DFT results

A Nb-for-Mo substitution in HfMo2O8 (hafnium molybdate) (P-31c, #163) was studied in r2SCAN+rVV10 with HSE06 band edges, where its (3+/2+) triple donor level above the valence band equals 0.06 eV, its (3+/2+) triple donor level below the conduction band equals 4.61 eV, its (2+/1+) double donor level above the valence band equals 1.35 eV, its (2+/1+) double donor level below the conduction band equals 3.31 eV, its (1+/1−) transition level above the valence band equals 1.54 eV and its (1+/1−) transition level below the conduction band equals 3.13 eV.
TmNiGa2(001) surface (Cmcm, #63) (Ga termination above TmNi) was studied in r2SCAN, where its mean in-plane tensile surface stress equals 1.6 N/m.
La on Zr's site next to Mg on Zr's site in monoclinic ZrO2 (P21/c) was studied in HSE06 (remark: the host may rearrange around La_Zr–Mg_Zr(-1)), where its pairing energy for La_{Zr} (q = -1) + Mg_{Zr} (q = 0) ⇌ (La_{Zr}-Mg_{Zr}) (q = -1) (positive means attraction) equals 0.86 eV.
The (110) surface of NaMoSbO5 (P21/c) (ending in Na over O, from the bulk band edges) was studied in r2SCAN, where its ionization potential equals 6.23 eV.
Within r2SCAN+rVV10, the (001) surface of BaTeS3 (Pnma) (ending in S over Ba) is found to have an E_surf of 0.42 J/m².
The Ge vacancy in La3CuGeSe7 (P63, #173) was studied in HSE06 (remark: further charges may be stable), where its (2−/4−) transition level above the valence band equals 1.63 eV and its (2−/4−) transition level below the conduction band equals 0.51 eV.
Ca4YS5(101) surface (I4/mmm, #139) (a half layer of S termination above Ca, S, Ca, S and Y) was studied in r2SCAN, where its surface relaxation Δz of the outer S atoms (relative to the slab center, outward positive) equals -0.14 angstrom.
A Br-for-Se substitution in Mg6Se5S (C2/m, #12) (Wyckoff site 4g, x = 0, y = 0.33, z = 0, growth conditions minimizing the defect's E_form) was studied in r2SCAN with HSE06 band edges (remark: further charges may be stable), where its energy of formation for net charge +1 with the electron chemical potential at the VBM equals -1.98 eV and its energy of formation for net charge 0 with the electron chemical potential at the VBM equals 0.78 eV.
Within r2SCAN+rVV10 with HSE06 band edges, the Br vacancy in K8At5Br3 (R-3m, #166) (remark: further charges may be stable) is found to have a (1+/0) donor level above the valence band of 2.96 eV and a (1+/0) donor level below the conduction band of 1.06 eV.
Within r2SCAN+rVV10 with HSE06 band edges, As on In's site in luzonite-type In3GaAs4 (P-43m) (remark: further charges may be stable) is found to have a (2+/1+) double donor level above the valence band of 0.32 eV and a (2+/1+) double donor level below the conduction band of 0.26 eV.
Within HSE06, a Ho interstitial in M-type holmium tantalate (remark: 4f levels left out) is found to have a (2−/3−) triple acceptor level above the valence band of 5.44 eV and a (2−/3−) triple acceptor level below the conduction band of 0.28 eV.
Sr6CaZr(BO3)6(3-2-12) surface (R-3, #148) (O termination above O, from the bulk band edges) was studied in HSE06, where its ionization potential equals 7.02 eV.